DFT results

| crystal | space group | case | functional | remark | result |
|---|---|---|---|---|---|
| o-HfO2 (Pca2₁, polar) with 3.12% of O sites vacant and uncompensated | - | (001) film strained -2% biaxially, Hf32O62 model cell, O migrating across the cation planes during uniform switching via Pbcm | HSE06 on r2SCAN+rVV10 geometries | not checked against measurements | switching barrier 157.8 meV per formula unit |
| IrSi | Pnma | F migration by the interstitial mechanism, at rest F takes a site of Si and pushes that atom out, in the fastest direction, along [010], under 1 bar of F2, as if the solution stayed dilute and no compound formed | RPBE + harmonic transition-state theory on rescaled r2SCAN geometries and vibrations | not checked against measurements; the barrier along one axis is at rougher settings; one hop wasn't confirmed by a DFT saddle, so a barrier may be higher | log10 of the permeability in atoms/(m s) (100 °C) -2.1; log10 of the permeability in atoms/(m s) (400 °C) 6.5; log10 of the permeability in atoms/(m s) (800 °C) 10.6 |
| wurtzite aluminum nitride | P6_3mc, No. 186 | aluminum vacancy defect complexed with aluminum-site germanium, charge 0, spin 1, about C1 symmetry, nucleus: Al with 4 N at 1.87 to 1.89 Å, 1.87 Å from the atom with the most spin, the higher in isotropic coupling's size of 2 such | DD-PBE0 on HSE06 geometries | - | quadrupole coupling eQVzz/h of ²⁷Al -3.57 MHz; net spin on the atom (in its Voronoi cell) -0.001 electrons |
| interstitial Cu near the interface of amorphous Al2O3 on amorphous InGaZnO4 | - | 1.2 Å into the amorphous InGaZnO4 from interface 1, bonded to 4 O at charge +3, bonded to 3 O at charge +1 | TASK | one site in one model | transition level above valence band of amorphous InGaZnO4 (+2/+1) 1.24 eV |
| amorphous In-Ga oxide (In:Ga = 1:2) | - | Ga atom (bonded to 5 O; to 4 O without the defect; 3.73 Å from the defect) at an O vacancy (charge +2; the missing O was bonded to 3 Ga; nearest metals Ga at 2.0 Å, Ga at 2.1 Å, Ga at 2.2 Å, In at 3.2 Å and Ga at 3.7 Å) | r²SCAN | not checked against measurements; a learned potential made the glass; includes a lasting rearrangement of the glass; without the cell's charged background, about 0.2 eV higher per unit of positive charge; with the core hole its sign may differ | initial-state Ga 1s binding-energy shift (relative to its element's mean in the defect-free film) 0.54 eV; initial-state Ga 1s binding-energy shift (relative to the same atom without the defect) 0.03 eV |
| decomposition of SiH2I2* to SiHI2* + H* over Ni/Si-terminated NiSi(111) in the presence of coadsorbed PF3 (2.6 nm⁻²) | - | A = 1.16 nm² | harmonic transition-state theory on rev-vdW-DF2 | this method missed its lab check on clean surfaces' barriers; an adsorbed state may be short-lived; the barrier may be too high, as the path starts above the reactants' lowest state; the layer rearranges into a higher form than its reference, and a lower one may exist | log10 of the backward rate constant in s⁻¹ (300 °C, per site at unit coverages) -5.2 |
| non-crystalline In-Ga oxide of metal composition In:Ga = 1:5 | - | hydroxyl's O at interstitial H (charge +1) | HSE06 on r2SCAN geometries | such values missed their lab check; a learned potential made the glass; some sites include a lasting rearrangement of the glass | size of the quadrupole coupling C_Q of ¹⁷O (mean over 32 sites) 6.06 MHz; size of the quadrupole coupling C_Q of ¹⁷O (lowest of 32 sites) 3.21 MHz; size of the quadrupole coupling C_Q of ¹⁷O (highest of 32 sites) 8.31 MHz; scatter (1σ) of the size of the quadrupole coupling C_Q of ¹⁷O (over 32 sites) 1.17 MHz; size of the quadrupole coupling C_Q of ¹⁷O (mean over the 14 sites where it's bonded to 2 Ga) 6.77 MHz; size of the quadrupole coupling C_Q of ¹⁷O (mean over the 5 sites where it's bonded to 2 In and 1 Ga) 5.62 MHz |
| gas-phase ligand exchange between Ti(CH3CH(CH3)O)4 and Si2H6 yielding Ti(CH3CH(CH3)O)3(SiH3) and SiH3OCH(CH3)2 | - | - | PW6B95-D3(BJ)//ωB97X-D3(BJ) | not checked against measurements | activation enthalpy at 298 K (from separated reactants, singlet path) 76.4 kJ/mol |
| GaAs(110) clean surface | - | reaction Ga(C2H5)3(g) → Ga(C2H5)2* + C2H5* (dissociative adsorption; Ga(C2H5)2 goes to the As atom and C2H5 to the Ga atom) at two top atoms that face each other across a trough (bare Ga and bare As), surface supercell of 1.35 nm² | HSE06-D3(BJ)//r2SCAN+rVV10 | not checked against measurements | adsorption energy before reaction (negative if bound) -1.53 eV; reaction energy (from the separated reactants to the product) -1.70 eV |
| second transition state in the aqueous cleavage of the Si-O bond of Si(OSiH3)3-OH (a cluster model of SiO2) by water (helped by H2PO4⁻) | - | 3 further explicit waters, etchant at 1 mol/L, associative path; at this point: H transfer | ωB97M-V/SMD//B3LYP-D4 | - | Si-O Wiberg bond order (bond to the leaving group) 0.64; intrinsic atomic orbital charge on the central Si 1.86 e; intrinsic atomic orbital charge on the leaving O -0.83 e |
| bare In0.5Ga0.5As(110) surface | - | surface Ga atom (bonded to 3 As, and to Cl of the adsorbate; 0.7 Å below the adsorbate-free surface's top heavy atom) beside intact adsorbed Cl2, adsorbate coverage of 0.69 per nm² | PBEsol ΔSCF on r2SCAN+rVV10 geometries | its lab check passed, but had no case like this; the alloy is an ordered stand-in; at best metastable, as a reacted form is lower | core-level Ga 2p3/2 binding-energy shift (relative to the substrate's own line) 0.24 eV |
| Pca2_1 ZrO2 (011) slab in vacuum (8 cation layers) | - | polar c axis, 38 Å² surface cell with 3 H2O adsorbed per face and 1 H⁺ moved from the P+ face to the P− face | r2SCAN+rVV10 | not checked against measurements | surface energy (mean of both faces, relative to the crystal and free H2O at 0 K) -0.12 J/m²; energy relative to the bulk monoclinic (P21/c) phase and free H2O at 0 K 0.2 meV per cation |
| the reaction TaF5* → TaF4* + F* on Al-terminated Al3Ta(110) precovered with 17.9 Ta per nm² | - | 1.4 nm² cell | rev-vdW-DF2 | - | Ta-F distance in the transition state (breaking bond) 2.55 Å; magnitude of the transition state's imaginary frequency (rigid slab) 103 cm-1; net Bader charge on the adsorbate in the transition state -2.13 e; zero-point correction to the forward barrier -0.01 eV |
| added W atom in hydrogenated amorphous silicon carbide with 42% H (SiC:H) | - | mean of per-cell minimum-energy sites | PBEsol on r2SCAN geometries | not checked against measurements; the glass is a bond-switching model; an electronic state is unsure; inside a band | transition level above valence band (+2/+1) -0.19 eV |
| Ag3Sn | Pmmn | D0a structure, axes b < c < a, in tension along [001], other stresses relaxed | RPBE | not checked against measurements; in r2SCAN an instability sets in before the peak | engineering tensile strain at the peak stress 22.5 % |
| perovskite SrTiO3/CaTiO3 (110) superlattice | - | 2/2 stacking of cation planes, stress-free, space group P-1, pseudocubic axes a ≤ b, single domain, 0 K, fixed strain | PBEsol | the same calculation in r2SCAN+rVV10 missed its lab check; a very soft mode makes the permittivity uncertain normal to the layers; functionals disagree over twofold along one direction; omits the quantum motion that keeps real SrTiO3 non-polar | lowest principal static permittivity 181; middle principal static permittivity 840; highest principal static permittivity 2150 |